Calculated properties

We ran GGA-PBE on Ti2TaC3 (Immm) and found that its cell volume per atom is 10.6 Å³/atom. We ran revPBE+D3 on CdMgI4 (P21/m) and found that its cell volume per atom is 40.4 Å³/atom. When a (11-20) slab of AlInO3 (R3c) (10.3 Å film) is calculated with rev-vdW-DF2, the valence band maximum below the vacuum level is 6.86 eV. In experiments on CaC2 (I4/mmm), the density is 2.222 g/cm³. We ran GGA-PBE on CaC2 (calcium acetylide) (Cmcm) and found that its a is 3.757 Å, its unit-cell parameter b is 8.757 Å, its unit-cell parameter c is 4.765 Å, its D_calc is 2.716 g cm⁻³, its avg. NN distance r_NN is 1.809 Å and its separation of the closest pair of atoms is 1.399 Å. Measurements on Cu (Fm-3m) find a mean surface energy of 1.72 J/m² (polycrystal). When a (10-11) slab of hcp copper (3.9 Å film) is calculated with GGA-PBE, the surface energy σ is 1.36 J m⁻². We ran LDA on a 2D form of VTeSe (remark: doubtful) and found that its workfunction is 5.09 eV. When ZrTiGe2Si2 (F222) is calculated with revTPSS, the cell volume per atom is 15.9 Å³/atom. When the (10-10) surface of Nb2CN (R-3m) (5.4 Å film) is calculated with r²SCAN (remark: doubtful: it includes the strain energy of another functional's geometry), the surface energy σ is 2.77 J m⁻².